First-principles data

Interstitial O diffusion in RuAl (Pm-3m, No. 221) was studied in RPBE + harmonic transition-state theory on rescaled r2SCAN geometries and vibrations (remark: not checked against measurements), where its base-10 logarithm of the diffusivity D (m²/s) at 100 °C equals -24.7, its base-10 logarithm of the diffusivity D (m²/s) at 400 °C equals -16.5, its base-10 logarithm of the diffusivity D (m²/s) at 800 °C equals -12.6, its apparent activation energy of the diffusion coefficient at 400 °C equals 1.37 eV and its log10 D_0 (D_0 in m²/s, T = 400 °C) equals -6.2.